With HSE, we obtain for ordered Zn₀.₄Cd₀.₆S₀.₂Se₀.₈ in #44 (+1.5% equibiaxial strain in (001), other strain components zero) a computed minimum direct band gap of 1.751 eV, a ΔE vs. the undeformed cell of 4.242 meV per atom and a ⟨σ_∥⟩ (tension positive) of 1.698 GPa.
With LDA, we obtain for Li₂SiSe₃ in #9 (in the unit cell of Li₂SiS₃) a computed minimum direct band gap of 2.258 eV.
With HSE, we obtain for Sr₂CaO₃ in #164 (-1% biaxial strain parallel to (0001)) a computed minimum direct band gap of 5.029 eV.
With LDA (VWN), we obtain for Pb2MgS2Se in P-3m1 a computed minimum direct band gap of 0.700 eV.